DFT-r2SCAN run on wurtzite ZnO (space group P63mc), -2.4% biaxial strain in the (10-10) plane finished: calculated lowest direct bandgap = 1.234 eV; vs lab value: unstrained ZnO (wurtzite, P63mc): band gap = 3.2 eV
PBEsol+SOC run on Hf2PtS4Se2 (space group P3m1) finished: calculated lowest direct bandgap = 1.033 eV